Calculated properties

compound, symmetry, case, method, result
Ta4Ir, I4/m, "(101) surface, 9.0 Å film", DFT-PBEsol, density of states within about 0.2 eV of the Fermi level 0.887 states/eV per atom
PtIr3, "I4/mmm, No. 139", -, r²SCAN+SOC, density of states within about 0.2 eV of the Fermi level 1.049 states/eV per atom; mean Fermi velocity 4.524 10⁵ m/s
AlInAu3, "P2_1/m, No. 11", -, DFT-PBEsol, density of states within about 0.2 eV of the Fermi level 0.274 states/eV per atom; shear modulus (Hill average) 19.49 GPa; Young's modulus (Hill average) 55.11 GPa; Poisson's ratio (Hill average) 0.413; longitudinal speed of sound in a polycrystal 3.175 km/s; transverse speed of sound in a polycrystal 1.220 km/s
ScHfSn, -, "(100) film, about 8 Å thick ({110} on the underlying tetragonal axes)", DFT (LDA), density of states within about 0.2 eV of the Fermi level 0.991 states/eV per atom